## substitutional Nb_Ti at the 180° domain boundary on (110) in tetragonal PbTiO3, with a and b clamped to SrTiO3, charge +1, defect at (0.5, 0.5, 0.5) of the non-polar parent's cell, one defect per 91 Å² of wall
r2SCAN on r2SCAN+rVV10 geometries results
remark: not checked against measurements
domain-wall propagation barrier in the absence of the defect, at equal wall area: 0.353 eV

## Na in place of Pb at the 180° domain wall on (100) in tetragonal PbTiO3, with a and b clamped to SrTiO3, charge -1, defect at (0, 0, 0) of the non-polar parent's cell, one defect per 65 Å² of wall, wall moving held flat
r2SCAN on r2SCAN+rVV10 geometries results
remark: not checked against measurements
domain-wall propagation barrier in the absence of the defect, at equal wall area: 0.331 eV

## a vacancy of O at the 180° domain wall on (010) in polar orthorhombic (Pca21) Hf0.5Zr0.5O2, with the tetragonal pattern reversed and the polar layers in register, which is locally Pbca, cations ordered in planes that alternate along c, charge +2, defect at (0.25, 0.75, 0.25) of the non-polar parent's cell, 3-fold O site, one defect per 53 Å² of wall, wall moving with oxygen crossing the cation plane
r2SCAN on r2SCAN+rVV10 geometries results
remark: not checked against measurements
domain-wall propagation barrier in the absence of the defect, at equal wall area: 0.774 eV

## paired La_Zr and V_O at the 180° DW on (100) in o-ZrO2 (Pca2_1), with the tetragonal pattern reversed and the polar layers in register, charge +1, defect at (0, 0, 0) and (0.25, -0.25, 0.25) of the non-polar parent's cell, 3-fold O site, one defect per 51 Å² of wall, wall moving with oxygen crossing the cation plane
HSE06 on r2SCAN+rVV10 geometries results
remark: not checked against measurements
domain-wall propagation barrier in the absence of the defect, at equal wall area: 0.079 eV

## missing O atom at the (100) 180° domain wall of ferroelectric orthorhombic HfO2 (space group Pca2₁), with the tetragonal pattern kept and the polar layers in register, charge +2, defect at (0.25, 0.75, 0.25) of the non-polar parent's cell, 3-fold O site, one defect per 51 Å² of wall, wall moving with oxygen staying in its cation tetrahedron
HSE06 on r2SCAN+rVV10 geometries results
remark: not checked against measurements; depends on the cell's width
domain-wall propagation barrier in the absence of the defect, at equal wall area: 0.337 eV

## germanium substituting for gallium at the 180-degree domain wall on (10-10) in wurtzite GaN, the zigzag inversion boundary IDB*, charge +1, one defect per 99 Å² of wall, wall moving held flat
r2SCAN+rVV10 results
remark: not checked against measurements
domain-wall propagation barrier in the absence of the defect, at equal wall area: 3.439 eV

## vacant N site at the (10-10)-oriented 180° domain wall in w-AlN, the zigzag inversion boundary IDB*, charge +1, one defect per 185 Å² of wall, wall moving held flat
LDA on r2SCAN+rVV10 geometries results
remark: not checked against measurements
domain-wall propagation barrier in the absence of the defect, at equal wall area: 5.791 eV

## Zr-doped 180° (100) domain wall (Zr on the Hf site) in the polar orthorhombic Pca2_1 phase of HfO2, with the tetragonal pattern kept and the polar layers in register, charge 0, defect at (0, 0, 0) of the non-polar parent's cell, one defect per 51 Å² of wall, wall moving with oxygen staying in its cation tetrahedron
r2SCAN+rVV10 results
remark: not checked against measurements; depends on the cell's width
domain-wall propagation barrier in the absence of the defect, at equal wall area: 0.308 eV